phonons alone in r2SCAN, at 300 K predicts that ZrN in P6₃/mmc, no. 194 (spin-orbit: if heavy) has a phonon contribution to the electrical resistivity at 300 K of 47.29 uOhm cm and a r2SCAN electron mean free path at 300 K, including any spin-orbit correction of 2.9 nm. Experimentally, ZrN (NaCl type, Fm-3m) has a resistivity of 13.6 μΩ cm (298 K).